Sc2CuAl3 (R-3m, no. 166) / PBEsol / resistivity times mean free path, ρλ (in the basal plane): 11.82 10⁻¹⁶ Ω m² / resistivity times mean free path, ρλ (along c): 9.379 10⁻¹⁶ Ω m² / Poisson's ratio (Hill average): 0.220 / longitudinal speed of sound in a polycrystal: 7.019 km/s / transverse speed of sound in a polycrystal: 4.206 km/s / elastic Debye temperature: 541.0 K
scheelite-type barium molybdate / HSE06 / energy of formation: -2.62 eV/atom; vs lab value: formation enthalpy = -1516.3 kJ/mol (tetragonal, 298 K)
In4P2AsSb (P3m1), at 1 GPa / HSE06 / theoretical band gap: 0.00 eV
AlB2N3 (P3m1) / LDA / volume: 7.2 Å³/atom
RbCuS (P6_3/mmc, no. 194) / PBEsol / energy of formation: -0.69 eV/atom
BaSrGa2Ge2 (P4mm, no. 99) / PBEsol / resistivity times mean free path, ρλ (along c): 101.8 10⁻¹⁶ Ω m²
ZrSHCl (R3m, no. 160), +2.4% [1-100] uniaxial strain / HSE06+D3(BJ) / theoretical band gap: 2.91 eV
Cu3TaS3Te (R3m, no. 160), +3.38% shear deformation between [0001] and [1-100] / DD-RSH-CAM / theoretical band gap: 2.85 eV
La3Y3Li3Mg2Al (Imm2, no. 44) / PBEsol / lowest optical phonon at the zone centre (negative if imaginary): 46.60 cm⁻¹
Sn2O3 (C2/m), -1% biaxial strain in the (001) plane / GW (G0W0 from PBEsol) / theoretical band gap: 2.18 eV
Ti2N2O (C2/m, no. 12) / r2SCAN / theoretical band gap: 0.85 eV
Pb3HgS4 (P4/mmm) / PET-OMat-S (machine-learned potential) / energy of formation: -0.38 eV/atom
Y3Au2In (P4/mmm, no. 123), (100) plane strained biaxially by +2% / vdW-DF-cx / volume: 23.9 Å³/atom
calcium telluride (CaTe) (P6_3/mmc, no. 194), +1% [1-100] uniaxial strain / vdW-DF3-opt1 / energy relative to the unstrained cell: 0.524 meV/atom / uniaxial stress, positive in tension: 0.536 GPa
CdCN2 (R-3m) / N12 / lowest optical phonon at the zone centre (negative if imaginary): 182.2 cm⁻¹
PtAuAgZn (P4mm, no. 99) / vdW-DF3-opt2 / energy of formation: -0.24 eV/atom
ordered BeS0.2Te0.8 (R3m, no. 160) / MACE-MPA-0 (machine-learned potential) / energy of formation: -0.44 eV/atom
HgZnCdSe3 (Cc, no. 9), +2% [010] uniaxial strain / HSE06 / longest distance from Zn to its first shell of neighbours: 2.495 Å / mean transverse strain: -0.665 %
CsRbMg2Sb2 (P4mm, no. 99) / LDA / volume: 33.1 Å³/atom
TiMo2Zr6N3 (C2/m) / HSE06 / energy of formation: -0.82 eV/atom
Ca2BiNbO6 (C2/m) / LDA / theoretical band gap: 1.85 eV
ordered ZnSe0.75Te0.25 (Cm, no. 8) / PBEsol (remark: doubtful) / mean electronic relative permittivity: 7.785 / long-wavelength refractive index (mean over directions): 2.790
CsIBr6 (R-3m, no. 166) / r2SCAN / volume: 38.2 Å³/atom
HfSeH2 (R-3m, no. 166), (0001) plane strained biaxially by -1% / MACE-MPA-0+D3(BJ) (machine-learned potential) / volume: 12.1 Å³/atom